First-principles data

excess Au atom in non-crystalline Mo2C, optimized from starting points in the largest free-volume pockets, avg. over sites by DFT (r2SCAN) (remark: a learned potential made the glass) => Bader charge of Au at rest -0.84 e, VB(Au), relaxed site 18.7 Å^3, magnetic moment on Au at its relaxed site 0 Bohr magnetons, nearest-neighbour distance from Au at its equilibrium position 2.44 Å
tantalum nitride (TaN) [P-6m2, no. 187], Au_i diffusion by DFT (r2SCAN) => Bader charge on Au at the saddle point -0.33 e, local magnetic moment on Au in the transition state 0 Bohr magnetons, transition-state relaxation volume 31.5 Å^3, shortest Au-N interatomic distance at the saddle point 1.98 Å, shortest Au-Ta interatomic distance at the saddle point 2.38 Å
molybdenum carbide (MoC) [P-6m2, no. 187], additional atom of gold, on a C site, having kicked out the C atom by DFT (r2SCAN) => Au Bader charge -0.57 e, Au magnetic moment 0 Bohr magnetons, trace of the relaxation volume tensor 22.4 Å^3, shortest Au-C interatomic distance 2.04 Å, shortest Au-Mo interatomic distance 2.36 Å
ZrSi2 [Cmcm], Au migration by the vacancy mechanism, on Si's site, paired with a vacancy of Si, axes c < a < b by DFT (r2SCAN) => Bader charge on Au in the most stable configuration -1.05 e, magnetic moment of Au in the lowest-energy state 0 Bohr magnetons, ΔV_rel (ground state) -0.9 Å^3, nearest gold-silicon separation in the lowest-energy state 2.59 Å, nearest gold-zirconium separation in the lowest-energy state 2.90 Å